1. AuMnBr6 in No. 12: r2SCAN+U+rVV10 effective electron mass at 20° to the a direction 1.1 mₑ, conduction-band effective mass at 20° from the normal to the (001) plane 2.8 mₑ, electron effective mass along the b axis 3.4 mₑ
2. Sn2Ag8Mg in No. 71: r²SCAN hyperbolic spectral bandwidth Δ(ħω) 0.00 eV, average interband dielectric loss factor ε″ over the 800–2500 nm band 48